Task: estimate the r2SCAN meta-GGA result for Mn3Pd5 (space group Cmmm, no. 65).
Answer: D_calc 9.75 g/cm3, decomposition energy ΔE_d (compound minus competing phases) 2 meV/atom, E_coh per atom 4.25 eV per atom and electronic density of states at the Fermi level N(E_F) 0.29 per eV per atom

Task: estimate the the RPA on formation and cohesion (on r²SCAN's orbitals) result for BaSrMgTeO6 (space group F-43m).
Answer: RPA atomization energy per atom 4.75 eV per atom and formation energy E_f at the RPA level -2.59 eV per atom

Q: What does r²SCAN+rVV10 give for the (010) surface of MgMo3S4 (space group P-1)?
A: The surface energy σ is 0.6 J/m².

Task: estimate the derived from the RPA on the spins' coupling (on r²SCAN+U's orbitals) result for AgGeF6 (space group P-1, no. 2) (remark: too small to rank the orders).
Answer: E_FM − E_AFM for the lowest antiparallel configuration (RPA) 0.0 meV per magnetic atom

Task: estimate the r2SCAN meta-GGA result for YCrO3 (space group Pnma, no. 62).
Answer: ΔH_f -3.2 eV per atom

Task: estimate the r2SCAN meta-GGA result for HfWO4 (space group Cmmm) (remark: the magnetic order is undecided).
Answer: maximum magnetic moment on an individual atom 0.93 Bohr magnetons, magnetisation μ_0M 0.00 T and energy gain of the FM state over the most stable alternative spin configuration -3 meV per magnetic atom

Q: What does derived from diffusion Monte Carlo on cohesion (with LDA's fixed nodes) and from the RPA on formation and cohesion (on r²SCAN's orbitals) give for BaSe2S (space group P21, no. 4)?
A: The cohesive-energy deficit in the random-phase approximation (RPA) is 0.14 eV per atom.

Q: What does r2SCAN meta-GGA give for Hf2MoIn (space group Fm-3m)?
A: The D_calc is 11.97 g/cm3, the decomposition energy ΔE_d (compound minus competing phases) is 120 meV/atom, the E_coh per atom is 5.34 eV per atom and the electronic density of states at the Fermi level N(E_F) is 0.52 per eV per atom.